DFT results

compound	space group	system	functional	remark	result
As2Te5	C2/m	-	vdW-DF2	-	electronic density of states near the Fermi level (within about 0.2 eV) 0.101 states/eV per atom
AsGa4NP2	P3m1	-	SCAN	-	electronic density of states near the Fermi level (within about 0.2 eV) 0.049 states/eV per atom
RhV7	I4/mmm	-	rMS-RPBEl	-	electronic density of states near the Fermi level (within about 0.2 eV) 0.904 states/eV per atom
Al3Pd2	P63/mmc	-	WC	-	electronic density of states near the Fermi level (within about 0.2 eV) 0.409 states/eV per atom
P2PbPd7	I4/mmm	-2.4% isotropic strain within the (001) plane	PBEsol	doubtful	electronic density of states near the Fermi level (within about 0.2 eV) 0.394 states/eV per atom
CoNi3Si4Y2	P-4m2	+0.5% isotropic strain within the (100) plane	PBEsol	-	electronic density of states near the Fermi level (within about 0.2 eV) 0.525 states/eV per atom; near-EF spin polarization 4.25 %; highest spin moment of any atom 0.413 Bohr magnetons; energy relative to the unstrained structure 0.642 meV atom⁻¹; mean in-plane stress σ∥ (positive = tensile) 1.512 GPa
ordered Hf0.5Zr0.5CoAuZn	P-4m2	-	PBEsol	-	electronic density of states near the Fermi level (within about 0.2 eV) 0.696 states/eV per atom; near-EF spin polarization -11.97 %; highest spin moment of any atom 0.826 Bohr magnetons
LaLiO6Ru2	P4/mmm	-	PBEsol	-	electronic density of states near the Fermi level (within about 0.2 eV) 0.686 states/eV per atom
AlCoNi2	P4/mmm	-	PBEsol	-	electronic density of states near the Fermi level (within about 0.2 eV) 1.063 states/eV per atom; mean Fermi velocity ⟨vF⟩ 2.139 10⁵ m/s; near-EF spin polarization -65.53 %; highest spin moment of any atom 1.137 Bohr magnetons; magnetocrystalline anisotropy energy (positive for an easy axis) 0.118 meV atom⁻¹; MCA energy density (+ easy axis, − easy plane) 1.730 MJ/m³
Ru2Co5Ni	I4/mmm	-	LDA	-	electronic density of states near the Fermi level (within about 0.2 eV) 1.492 states/eV per atom; near-EF spin polarization 4.27 %; highest spin moment of any atom 0.793 Bohr magnetons; magnetocrystalline anisotropy energy (positive for an easy axis) 0.009 meV atom⁻¹; MCA energy density (+ easy axis, − easy plane) 0.131 MJ/m³; orbital contribution to the magnetic moment of the most magnetic element 0.032 Bohr magnetons
BaIrPdSi2	I-4m2	-	LDA	-	electronic density of states near the Fermi level (within about 0.2 eV) 0.585 states/eV per atom
As2Ba2OZn2	I4/mmm	-	HSE06	-	electronic density of states near the Fermi level (within about 0.2 eV) 0.134 states/eV per atom
In2Te3	P3m1	-	r2SCAN+D3(BJ)	-	electronic density of states near the Fermi level (within about 0.2 eV) 0.307 states/eV per atom; ΔE relative to F-43m 209.4 meV atom⁻¹
Ni4Ta3	I4/mmm	+1.6% isotropic strain within the (110) plane	PBEsol	-	electronic density of states near the Fermi level (within about 0.2 eV) 0.518 states/eV per atom; energy relative to the unstrained structure 8.983 meV atom⁻¹; mean in-plane stress σ∥ (positive = tensile) 6.437 GPa
Ir3Ru3V2	R-3m	[0001]–[11-20] shear strain: +5.4%	HSE12s	doubtful: the k-mesh, or the interpolation on it, may be too coarse	electronic density of states near the Fermi level (within about 0.2 eV) 0.636 states/eV per atom
Mn6N2SnZn	P4/mmm	in the Mn6ZnGeN2 lattice	r2SCAN	-	electronic density of states near the Fermi level (within about 0.2 eV) 0.424 states/eV per atom; near-EF spin polarization -58.92 %; highest spin moment of any atom 3.436 Bohr magnetons
Co3PdNi4	Pmm2	-	optPBE-vdW	-	electronic density of states near the Fermi level (within about 0.2 eV) 1.151 states/eV per atom; near-EF spin polarization -73.93 %; highest spin moment of any atom 1.717 Bohr magnetons
Ga4Ti3	Immm	+2% uniaxial strain parallel to [100]	vdW-DF2	-	electronic density of states near the Fermi level (within about 0.2 eV) 0.567 states/eV per atom
ordered Ta0.5Nb0.5Re2Mo	P-4m2	-	AM05	-	electronic density of states near the Fermi level (within about 0.2 eV) 0.823 states/eV per atom
HgPbS2	P4/mmm	in the PbCdS2 lattice	BEEF-vdW	-	electronic density of states near the Fermi level (within about 0.2 eV) 0.237 states/eV per atom; mean Fermi velocity ⟨vF⟩ 6.258 10⁵ m/s
Ga4InIrLa	P4/mmm	-	SG4	-	electronic density of states near the Fermi level (within about 0.2 eV) 0.323 states/eV per atom
Ge5SiV2W	P1	-	LDA	-	electronic density of states near the Fermi level (within about 0.2 eV) 0.487 states/eV per atom
C3NTi2V2	R-3m	-	AM05	-	electronic density of states near the Fermi level (within about 0.2 eV) 0.459 states/eV per atom
Al3Ni3RuTi	Amm2	+1.6% uniaxial strain parallel to [100]	r2SCAN+rVV10	-	electronic density of states near the Fermi level (within about 0.2 eV) 0.590 states/eV per atom
B2 YbZn	-	-	TPSS	-	electronic density of states near the Fermi level (within about 0.2 eV) 0.483 states/eV per atom; mean Fermi velocity ⟨vF⟩ 6.659 10⁵ m/s
MnSe2Te4W2	P3m1	-	rVV10	not the ground state	electronic density of states near the Fermi level (within about 0.2 eV) 0.372 states/eV per atom; near-EF spin polarization -11.38 %; highest spin moment of any atom 3.025 Bohr magnetons
S3Sc5SeSi	Cm	-1.2% isotropic strain within the (010) plane	r2SCAN	-	electronic density of states near the Fermi level (within about 0.2 eV) 0.419 states/eV per atom; energy relative to the unstrained structure 4.002 meV atom⁻¹; mean in-plane stress σ∥ (positive = tensile) -2.998 GPa
CoPtGeSi	Pmc21	+3.6% shear strain between [001] and [100]	mBEEF	-	electronic density of states near the Fermi level (within about 0.2 eV) 0.196 states/eV per atom
La2CuSn6	Amm2	-	vdW-DF-C09	-	electronic density of states near the Fermi level (within about 0.2 eV) 0.269 states/eV per atom
ordered Hf0.5ZrTi0.5N	Amm2	-	r2SCAN	-	electronic density of states near the Fermi level (within about 0.2 eV) 0.453 states/eV per atom
C2HfNb3P2	P3m1	in the TiNb3C2P2 lattice	PBEsol	-	electronic density of states near the Fermi level (within about 0.2 eV) 0.233 states/eV per atom
HfNbSe2Te2	C2/m	-1% isotropic strain within the (100) plane	HSE06	-	electronic density of states near the Fermi level (within about 0.2 eV) 0.337 states/eV per atom